Simulation summary

DFT-LDA predicts that the (11-20) surface of MgHgZn2S4 (R3m) (7.8 Å film) (remark: doubtful: it includes the strain energy of another functional's geometry) has an E<sub>surf</sub> of 0.55 J m⁻².

DFT (PBEsol) gives the (110) surface of IrCo2Al (P4/mmm) (7.4 Å film) an E<sub>surf</sub> of 2.72 J m⁻².

DFT (PBEsol) predicts that the (100) Ga<sub>4</sub>NPAs<sub>2</sub> surface (I-42m) (thickness t = 5.3 Å) has an E<sub>surf</sub> of 0.99 J m⁻².

HSE06 hybrid DFT gives the (11-20) Hf<sub>2</sub>PtNiSi<sub>2</sub> surface (R3m) (thickness t = 6.3 Å) (remark: doubtful: it includes the strain energy of another functional's geometry) an E<sub>surf</sub> of 2.41 J m⁻².